First-principles data

DFT (PBE) run on tantala (space group No. 59) (remark: doubtful: it includes the strain energy of another functional's geometry) finished: formation energy = -2.85 eV per atom [measured: Ta2O5 (orthorhombic): formation enthalpy = -2048 kJ/mol]
vdW-DF-cx run on Mg2CdSnO4 (magnesium cadmium tin oxide) (space group No. 6), Cu substitutional on Mg (site 1 of 2), 1 out of 8 finished: computed gap between filled and empty levels = 0.000 eV